Computed values

[HSE06 + SOC] Cu₂HgSiSe₂S₂ in Fmm2, conduction-band electrons: Seebeck coefficient α for a doping density of 1e+18/cm³ at 600 K = -372 μV K⁻¹, Seebeck coefficient α for a doping density of 1e+19/cm³ at 600 K = -189 μV K⁻¹, Seebeck coefficient α for a doping density of 1e+20/cm³ at 600 K = -88 μV K⁻¹